[r2SCAN+rVV10] ZnO in the flat-layer P6_3/mmc-type hexagonal structure (planarity imposed), cation sites 12.5% occupied by Al and 6.25% vacant for charge neutrality, stress-free, Zn39Al6O48 SQS supercell, one configuration (remark: not checked against measurements): total energy relative to the wurtzite structure = 57.0 meV per formula unit
[r2SCAN meta-GGA] NaCl-type AlN with 16.7% Be and 16.7% Sn substitution on the cation sublattice, stress-free, Al32Be8Sn8N48 SQS supercell, one configuration (remark: the same calculation in r2SCAN+rVV10 missed its lab check): total energy relative to the wurtzite structure = 454.9 meV per formula unit
[DFT (PBEsol)] Zn-doped zinc-blende BeO (8.33% of cations replaced), stress-free, Be44Zn4O48 SQS supercell, one configuration (remark: not checked against measurements): total energy relative to the wurtzite structure = 8.9 meV per formula unit
[DFT-LDA] sulfur-substituted ZnO in the layered hexagonal structure held planar, with 2.08% of anion sites occupied by S, Zn48O47S cell at its equilibrium lattice parameters (remark: not checked against measurements): total energy relative to the wurtzite structure = 131.6 meV per formula unit
[r2SCAN meta-GGA] B3-type GaN with cation-site occupancies of 8.33% Sr and 8.33% Si, stress-free, Ga40Sr4Si4N48 SQS supercell, one configuration (remark: not checked against measurements): total energy relative to the wurtzite structure = -3.7 meV per formula unit
[HSE06 on r2SCAN+rVV10 geometries] B3-type ZnO with cation-site occupancies of 4.17% Na and 4.17% Al, stress-free, Zn44Na2Al2O48 SQS supercell, one configuration (remark: not checked against measurements): total energy relative to the wurtzite structure = 32.9 meV per formula unit
[r2SCAN+rVV10] Al-substituted Zn0.67Mg0.33O in the rocksalt structure (cation-site occupancy: 4.17% Al, 2.08% compensating vacancies), stress-free, Zn29Mg16Al2O48 SQS supercell, one configuration (remark: this method missed its lab check): total energy relative to the wurtzite structure = -11.4 meV per formula unit
[r2SCAN meta-GGA] Ca-doped layered hexagonal ZnS (4.17% of cation sites, layers held flat), stress-free, Zn46Ca2S48 SQS supercell, one configuration (remark: not checked against measurements): total energy relative to the wurtzite structure = 316.5 meV per formula unit
[DFT-LDA] rock salt Al0.67Sc0.33N with Hf on 2.08% of the cation sites and C on 2.08% of the anion sites, stress-free, one quasi-random Al31Sc16HfCN47 cell (remark: the same calculation in r2SCAN+rVV10 missed its lab check): total energy relative to the wurtzite structure = 1.5 meV per formula unit
[DFT-LDA] B3-type GaN with cation-site occupancies of 37.5% Zn and 12.5% W, stress-free, Ga24Zn18W6N48 SQS supercell, one configuration (remark: not checked against measurements; a structure has almost no gap, so the k-mesh may be too coarse): total energy relative to the wurtzite structure = -52.1 meV per formula unit
[r2SCAN+rVV10] B3-type AlN with cation-site occupancies of 16.7% Mg and 16.7% Sn, stress-free, Al32Mg8Sn8N48 SQS supercell, one configuration (remark: not checked against measurements): total energy relative to the wurtzite structure = 16.6 meV per formula unit
[r2SCAN meta-GGA] zincblende Zn0.67Mg0.33O with 4.17% of the anion sites occupied by Se, stress-free, Zn32Mg16O46Se2 SQS supercell, one configuration (remark: not checked against measurements): total energy relative to the wurtzite structure = 24.5 meV per formula unit